Calculated properties

formula & system & theory & remark & mean effective coordination number of Sc & mean bond length of Sc [Å] & mean Bader charge of Sc [e] & mean change in the bond vectors far from the dopants [Å] \\
\hline
6-cation-layer free-standing (10-10) slab of hexagonal wurtzite GaN (P63mc) & 2×1 lateral cell (33 Å²), no adsorbates, 1 substitutional Sc at Ga sites, dopants in the subsurface cation layer & r2SCAN+rVV10 & not checked against measurements & 3.9 & 2.077 & 1.89 & 0.00 \\